{"formula": "MoTi3NbN5", "sg": "I4mm", "xc": "DFT (r2SCAN)", "formation energy [eV/atom]": -1.5}
{"formula": "Cs2LiBiBr6", "sg": "Fm-3m", "case": "under uniaxial strain of -0.5% in the [111] direction", "xc": "MACE-MPA-0 (machine-learned potential)", "volume [Å³/atom]": 37}
{"formula": "ordered Sn0.75Si0.25O2", "sg": "R-3", "case": "under biaxial strain of +2.4% in the (0001) plane", "xc": "DFT-PBEsol", "remark": "doubtful", "hole mass (harmonic mean over directions) [m_e]": 2.119}
{"formula": "Ir7Pt", "sg": "Cmmm", "xc": "DFT-PBEsol", "volume [Å³/atom]": 14}
{"formula": "double perovskite K2AgSbCl6", "case": "under 1 GPa pressure", "xc": "HSE03", "calculated band gap [eV]": 1.8}
{"formula": "ordered MnSe0.5Te0.5", "sg": "P-6m2", "case": "under biaxial strain of -2.4% in the (0001) plane", "xc": "DFT-PBE", "strain normal to the (0001) plane [%]": 1.844}
{"formula": "YScInN3", "sg": "P3m1", "case": "+1.2% shear, axes [11-20] and [0001]", "xc": "PET-OMat-S (machine-learned potential)", "lowest optical phonon at the zone centre (negative if imaginary) [cm⁻¹]": 96.08}
{"formula": "cubic TiS2", "sg": "Fd-3m", "xc": "PBE+D3(BJ)", "lattice constant a [Å]": 9.600, "density [g/cm³]": 3.362, "mean distance to the nearest neighbour [Å]": 2.410, "shortest distance from Ti to another atom [Å]": 2.410, "experiment": "TiS2 (C6, P-3m1): density 3.27 g/cm³"}